Task: estimate the HSE06 hybrid DFT result for AgGaC4N4 [No. 215].
Answer: calculated smallest direct gap 5.823 eV

Q: What does PET-OMat-S (machine-learned potential) give for Bi2InSbSe6 [Pm]?
A: The bulk modulus is 21 GPa.

Q: What does DD-RSH-CAM give for Na4AgI5 [No. 71]?
A: The calculated smallest direct gap is 4.886 eV.

Task: estimate the PET-OMAD-S (machine-learned potential) result for HfTaNi4Si4 [No. 65] (at p = 10 GPa).
Answer: atomic volume 12 A^3/atom

Task: estimate the DFT (PBEsol) result for Ir3Ge [I4/mcm].
Answer: C33 500.3 GPa, C44 113.0 GPa, VRH Poisson's ratio 0.325, longitudinal wave speed c_L in a polycrystal 5.022 km/s, polycrystalline transverse sound velocity 2.557 km/s and Debye temperature from elastic constants 352.6 K

Task: estimate the r²SCANh result for AcSBr [P4/nmm] (+2.4% uniaxial strain along [001]).
Answer: atomic volume 32 A^3/atom

Task: estimate the PET-OMAD-S (machine-learned potential) result for In2GaAlSb4 [P3m1].
Answer: bulk modulus 45 GPa

Task: estimate the DFT (PBEsol) result for Sr2CdH6 [No. 225] (remark: doubtful).
Answer: total (electronic + ionic) dielectric constant 26

Task: estimate the SCAN+rVV10 result for TiV2WN4 [No. 156].
Answer: atomic volume 9 A^3/atom

Task: estimate the r2SCAN meta-GGA result for calcium telluride [No. 194].
Answer: unit cell dimension a 4.460 Å, c 7.649 Å, ρ_calc 4.226 g/cc, average distance from each atom to its closest neighbor 3.207 Å, minimum first-shell distance around Te 3.207 Å and longest Te bond length in the first coordination shell 3.207 Å
Experimentally, CaTe (B1, Fm-3m) has a density of 4.33 g/cm³.

Q: What does PET-OMAD-S (machine-learned potential) give for GaAl4N5 [I4/m] (remark: without LO-TO splitting)?
A: The top zone-centre optical mode is 688 cm⁻¹.

Task: estimate the SevenNet-l3i5 (machine-learned potential) result for VGaF6 [R-3] (+2.25% biaxial strain in the (0001) plane, other dimensions held).
Answer: lowest zone-center optical phonon frequency (negative if imaginary) -41.60 cm⁻¹

Q: What does N12 give for Pt7Ag [No. 225] (in the unit cell of Pt7Ni) (remark: doubtful)?
A: The DOS within ~0.2 eV of E_F is 1.299 states/eV per atom.

Q: What does r2SCAN meta-GGA give for Ta2Al3Pb [No. 69]?
A: The formation enthalpy is 0.1 eV per atom.

Q: What does DFT (PBEsol) give for ScCuSSe [P3m1]?
A: The formation enthalpy is -1.2 eV per atom.

Q: What does HSEsol give for InGaSe3 [No. 9] (remark: doubtful)?
A: The harmonic mean of the directional hole effective masses is 0.422 m₀.